DFT-r2SCAN gives the (0001) face of hexagonal close-packed Ni (8.0 Å film) (remark: doubtful: the cells may be in different spin or electronic states, so their differences needn't come from the stated change) a magnetization M of 0.68 μB/atom.

DFT-r2SCAN gives the (100) face of CrNbO4 (I-4m2) (3.9 Å film) a magnetization M of 0.50 μB/atom.